Simulation summary

We ran DFT-r2SCAN on TlCuAsO4 (space group C2/c) (at 600 K) and found that its κ_lat (a axis) is 0.69 W/m·K, its lattice contribution to the b-axis thermal conductivity is 0.92 W/m·K and its lattice thermal conductivity κ_l in the c direction is 0.50 W/m·K. We ran r2SCAN+U+rVV10 on Cl17 P1 W6 (space group C2, No. 5) (at T = 300 K) and found that its κ_lat is 0.75 W/m·K, its isotope-pure lattice thermal conductivity (LTC) is 0.76 W/m·K, its lattice thermal conductivity of a polycrystal with 100 nm grains is 0.58 W/m·K, its lattice thermal diffusivity (D_lat) is 0.47 mm²/s, its C_V is 1.61 MJ/(m³ K) and its heat-capacity-weighted relative anharmonic linewidth (% of phonon frequency) is 2.0.